Task: estimate the DFT-LDA result for a (001)-oriented perovskite YTiO3 surface [Pnma] (d_slab = 10.4 Å).
Answer: electronic DOS in a window of about ±0.2 eV centered on the Fermi energy 0.594 states/eV per atom

Q: What does DFT-LDA give for a (001) film of copper (Cu) (about 11 Å thick, with nickel in place of the outermost copper) (remark: doubtful)?
A: The electronic DOS in a window of about ±0.2 eV centered on the Fermi energy is 1.137 states/eV per atom.

Q: What does GGA-PBE give for a (11-20)-oriented LaY surface [R3m] (d_slab = 3.7 Å)?
A: The electronic DOS in a window of about ±0.2 eV centered on the Fermi energy is 2.724 states/eV per atom.

Q: What does GGA-PBE give for a (010) film of RhSi (about 9 Å thick, with Co for the outermost Rh)?
A: The electronic DOS in a window of about ±0.2 eV centered on the Fermi energy is 0.438 states/eV per atom.

Q: What does PBE+D3(BJ) give for a sheet of 2H-NbS2 [P63/mmc] (5 layers)?
A: The electronic DOS in a window of about ±0.2 eV centered on the Fermi energy is 0.859 states/eV per atom.

Task: estimate the DFT-LDA result for the (110) surface of CsCl-type LaHg [Pm-3m] (13.8 Å film).
Answer: electronic DOS in a window of about ±0.2 eV centered on the Fermi energy 1.250 states/eV per atom

Task: estimate the SCC-DFTB (tight binding) result for the (111) surface of Ag [Fm-3m] (7.2 Å film).
Answer: electronic DOS in a window of about ±0.2 eV centered on the Fermi energy 0.373 states/eV per atom

Task: estimate the PW91 result for a (110)-oriented B2 ScAg surface (d_slab = 7.3 Å).
Answer: electronic DOS in a window of about ±0.2 eV centered on the Fermi energy 1.197 states/eV per atom

Task: estimate the DFT-LDA result for the (110) surface of NiSi [Pmmn] (4.4 Å film) (remark: doubtful).
Answer: electronic DOS in a window of about ±0.2 eV centered on the Fermi energy 0.352 states/eV per atom

Task: estimate the r²SCAN result for a (10-10)-oriented NbMnGe surface [P-62m] (d_slab = 11.0 Å).
Answer: electronic DOS in a window of about ±0.2 eV centered on the Fermi energy 0.619 states/eV per atom, spin polarization around the Fermi energy -0.36 % and maximum spin magnetic moment on a single atom 3.214 μB

Q: What does WC give for niobium(II) sulfide (NbS) [P-6m2]?
A: The electronic DOS in a window of about ±0.2 eV centered on the Fermi energy is 0.622 states/eV per atom and the Fermi-surface average of v_F is 5.643 10⁵ m/s.

Task: estimate the PW91 result for In2BAs3 [Imm2].
Answer: electronic DOS in a window of about ±0.2 eV centered on the Fermi energy 0.019 states/eV per atom

Task: estimate the optB88-vdW result for a (010)-oriented Ti5Nb surface [Cm] (d_slab = 4.3 Å).
Answer: electronic DOS in a window of about ±0.2 eV centered on the Fermi energy 1.824 states/eV per atom

Q: What does DFT-LDA give for a (100)-oriented HfZr5Au2Ag surface [Fmm2] (d_slab = 9.2 Å)?
A: The electronic DOS in a window of about ±0.2 eV centered on the Fermi energy is 1.216 states/eV per atom.

Q: What does DFT-LDA give for a sheet of α-titanium(III) chloride (1 monolayer)?
A: The electronic DOS in a window of about ±0.2 eV centered on the Fermi energy is 0.686 states/eV per atom, the spin polarization around the Fermi energy is 98.83 % and the maximum spin magnetic moment on a single atom is 0.735 μB.

Task: estimate the r²SCAN result for ThBiSe [P4/nmm].
Answer: electronic DOS in a window of about ±0.2 eV centered on the Fermi energy 0.418 states/eV per atom

Task: estimate the r²SCAN result for a (11-20)-oriented Hf4CN3 surface [R-3m] (d_slab = 6.4 Å).
Answer: electronic DOS in a window of about ±0.2 eV centered on the Fermi energy 0.412 states/eV per atom

Q: What does GGA-PBE give for a (001)-oriented RuRh surface [C2/m] (d_slab = 13.8 Å)?
A: The electronic DOS in a window of about ±0.2 eV centered on the Fermi energy is 1.331 states/eV per atom.

Q: What does GGA-PBEsol give for the (311) surface of NiSi2 [Fm-3m] (8.1 Å film)?
A: The electronic DOS in a window of about ±0.2 eV centered on the Fermi energy is 0.268 states/eV per atom.

Task: estimate the GGA-PBE result for the (11-20) surface of MoN [P63/mmc] (4.3 Å film).
Answer: electronic DOS in a window of about ±0.2 eV centered on the Fermi energy 0.469 states/eV per atom

Task: estimate the GGA-PBE result for a (111) film of LuH2 (about 14 Å thick, with I for the outermost H).
Answer: electronic DOS in a window of about ±0.2 eV centered on the Fermi energy 0.151 states/eV per atom

Task: estimate the GGA-PBE result for the (0001) surface of Fe3Co2 [R-3m] (8.2 Å film).
Answer: electronic DOS in a window of about ±0.2 eV centered on the Fermi energy 0.868 states/eV per atom, spin polarization around the Fermi energy -60.36 % and maximum spin magnetic moment on a single atom 2.652 μB

Task: estimate the r²SCAN result for HfTa2ZrNbC5 [Imm2].
Answer: electronic DOS in a window of about ±0.2 eV centered on the Fermi energy 0.296 states/eV per atom

Q: What does r²SCAN give for AuCu3-type YIn3 [Pm-3m]?
A: The electronic DOS in a window of about ±0.2 eV centered on the Fermi energy is 0.442 states/eV per atom.